Simulation summary

P for Si in plane 1 (site 2, with 1 Ti, 2 Ge and 2 Si as neighbours) at a contact of amorphous Ti0.33(Si,Ge)0.67 on Si0.5Ge0.5, sample 2
functional: PET-MAD (a learned potential, unrelaxed)
ΔE_seg (bulk reference): -0.37 eV